First-principles data

RPBE//rev-vdW-DF2 predicts that the reaction H2O* → OH* + H* on Ru(0001) precovered with 3.1 Me-amd per nm² (1.59 nm² cell, Me-amd: N,N'-dimethylacetamidinate) has an activation barrier from the adsorbed reactant of 0.55 eV and a reverse activation barrier from the separately adsorbed products of 0.72 eV.
optB88-vdW//rev-vdW-DF2 predicts that RhH(PF3)4* → RhH(PF3)3* + PF3* on CO-precovered Rh(111) (5.7 CO/nm²) (slab cell with a surface area of 1.57 nm²) (remark: the same calculation in rev-vdW-DF2 missed its lab check on clean surfaces' barriers) has an activation barrier from the adsorbed reactant of 0.06 eV.
r²SCAN+rVV10//rev-vdW-DF2 predicts that the elementary step (CH3)2NNH2* → CH3N(CH2)NH2* + H* on C6H6-covered Mo(110) with 1.7 preadsorbed C6H6 per nm² (slab cell with a surface area of 1.75 nm²) (remark: the same calculation in rev-vdW-DF2 missed its lab check on clean surfaces' barriers) has an activation barrier from the adsorbed reactant of 0.38 eV.
rev-vdW-DF2 predicts that Ir(acac)3(ads) → Ir(acac)2(ads) + acac(ads) on CH3-precovered Ir(111) (3.7 CH3/nm²) (1.61 nm² cell, acac: acetylacetonate) (remark: this method missed its lab check on clean surfaces' barriers; DFT didn't follow the whole path) has an activation barrier from the adsorbed reactant of 1.44 eV.